When H2S/β-Mo2N(001) (clean surface) (not dissociated, surface concentration 0.69E14 cm-2) is calculated with r²SCAN+rVV10 (remark: this method missed its lab check; the surface is metastable, as it has a lower form; at best metastable, as a reacted form is lower in r2SCAN+rVV10; a bond of the surface opens), the adsorption energy (negative if bound) is -1.04 eV. When the reaction O-H* + Si(nBu)(OH)3 → O-Si(nBu)(OH)2* + H2O (Si(nBu)(OH)3 = butyltrihydroxysilane) on amorphous SiO2 with 4.1×10¹⁴ OH/cm² (in-plane cell area 1.45 nm², pressure of the gas 10 Pa) is calculated with transition-state theory on ωB97M-V//r²SCAN+rVV10 (remark: r2SCAN+rVV10 missed its lab check on sticking probabilities; one patch of a glass that a learned potential made; the slab has a lower form; with estimated vibrations), the log10 of the rate constant of the reaction from the adsorbed state in s⁻¹ (250 °C) is 0.4. When the reaction CH2NH2* → CHNH2* + H* on Si-terminated ZrSi2(021) (axes c < a < b) is calculated with optB88-vdW//rev-vdW-DF2 (remark: the same calculation in rev-vdW-DF2 missed its lab check), the activation barrier from the adsorbed reactant is 1.27 eV. When the initial uptake of trimethylaluminium after the inhibitor acetic acid (100 Pa; a full layer wherever it stays) on bare Cu(111) versus amorphous Al2O3 with 7.2 OH per nm² (precursor at 10 Pa) is calculated with transition-state theory on optB88-vdW//r²SCAN+rVV10 (no better than guessing on published processes) (remark: r2SCAN+rVV10 missed its lab check on sticking probabilities; first steps on ideal surfaces, not a film's selectivity; one patch of a glass that a learned potential made; the slab has a lower form; this approach missed its lab check on selectivity; uptake on Al2O3 is rough; uptake on Cu(111) is rough), the log10 of the uptake rate on Cu(111) over that on Al2O3 (250 °C) is 1.3 and the log10 of the uptake rate on Cu(111) over that on Al2O3 (350 °C) is 0.7.